First-principles data

| compound | symmetry | case | functional | remark | result |
|---|---|---|---|---|---|
| Fe11Co7Al2 | P4/mmm | - | r2SCAN | - | E_form -0.2 eV per atom |
| P42/mnm ZnF2(100) on Pnnm PtO2(010), fit 3 | - | - | r²SCAN+rVV10 with HSE06 band edges | - | valence-band edge of the film above that of the substrate -2.36 eV; conduction-band edge of the film above that of the substrate 1.68 eV |
| VW3C4 | P63/mmc | - | HSE06 | - | computed band gap 0.0 eV |
| Ti14Sn2O3 | C2/m | - | r2SCAN | - | modulus of elasticity in shear 79 GPa; tensile modulus 199 GPa |
| Zr2W3Si | P4332 | (211) surface | r2SCAN | - | surface energy per unit area 2.6 J/m2 |
| Fe5Co4Al | P4/mmm | - | r2SCAN | - | maximum atomic magnetic moment μ_max 3.06 μB; volume magnetization μ_0M 2.08 T; absolute DOS spin polarization at E_F 13 %; ferromagnetic stabilization energy relative to the lowest competing magnetic order 75 meV per magnetic atom |
| cubic CdF2(111) with a tetragonal TiAl(001) overlayer | - | - | r²SCAN+rVV10 with HSE06 band edges | this method failed a lab check: a barrier's change between two metals on one substrate | electron injection barrier 0.383 eV; hole injection barrier 4.84 eV |
| cubic SrF2(111) with a cubic AcH2(111) overlayer | - | - | r²SCAN+rVV10 with HSE06 band edges | this method failed a lab check: a barrier's change between two metals on one substrate | electron injection barrier 1.43 eV; hole injection barrier 7.64 eV |
| scheelite-type HfGeO4(001)/hexagonal CdS(11-20) interface | - | - | r²SCAN+rVV10 with HSE06 band edges | - | valence-band edge of the film above that of the substrate -2.02 eV; conduction-band edge of the film above that of the substrate 2.03 eV |
| trigonal ZrTe2(0001) deposited on fluorite CaF2(111) | - | - | r²SCAN+rVV10 | - | minimum distance across the interface d_min 3.55 Å; interfacial dipole energy -0.0791 eV |
| fluorite-type PrH2(111) deposited on cubic CaO(100) | - | - | r²SCAN+rVV10 | this method failed a lab check: work of separation | interfacial work of separation 0.793 J/m2 |
| hexagonal CdS(10-10)/cubic BaZrO3(100) interface | - | - | r²SCAN+rVV10 with HSE06 band edges | - | valence-band edge of the film above that of the substrate 0.629 eV; conduction-band edge of the film above that of the substrate -1.86 eV |